Simulation summary

Compound; Symmetry; Functional; Result; measured
PrTaO4; C2/c; DFT (PBE); "density 7.70 g/cm³; energy above competing phases -57 meV/atom"; -
LiMgPdSn-type HfVCrAl; -; r2SCAN+rVV10; "density 7.87 g/cm³; energy above competing phases -53 meV/atom; cohesive energy 5.08 eV/atom"; -
P2O5; P2_1, #4; r2SCAN+rVV10; "density 2.51 g/cm³; cohesive energy 5.15 eV/atom"; "P4O10 (H-form, R3c): density 2.3 g/cm³; P4O10 (phase not stated): cohesive energy 6734.3 kJ/mol (enthalpy of atomisation at 298.15 K)"
AgAu3O4; C2/m, #12; vdW-DF3-opt2; "density 10.24 g/cm³; energy above competing phases 60 meV/atom"; -
Li3SbS4; Pban, #50; r2SCAN+rVV10; "density 2.71 g/cm³; cohesive energy 3.32 eV/atom"; -
LuPt2; Fd-3m, #227; DFT (r2SCAN); "density 17.28 g/cm³; energy above competing phases 71 meV/atom; cohesive energy 6.37 eV/atom; states at Fermi level 0.64 per eV per atom"; -
Ca3Tm2S5; R-3m, #166; DFT (PBE); "density 4.74 g/cm³; energy above competing phases 10 meV/atom; states at Fermi level 0.26 per eV per atom"; -
MnCrSe2Br; Pnma; r2SCAN+rVV10; "density 5.14 g/cm³; energy above competing phases 79 meV/atom; cohesive energy 3.73 eV/atom"; -